Formula, Case, Functional, Remark, "Segregation energy for the energetically preferred site, interstitial solute in bulk MoSi2 as reference (negative = stable segregation) [eV]"
interstitial N at the coincidence interface of tetragonal MoSi2(110) with β-Si3N4(0001), "one solute atom per 0.53 nm², matched at 3:1 surface cells, rotated by 29.9°, Si3N4 strained by 3.1% and 2.8%", r2SCAN meta-GGA, "not checked against measurements; an idealized interface, with no sites tried inside the Si3N4", -4.54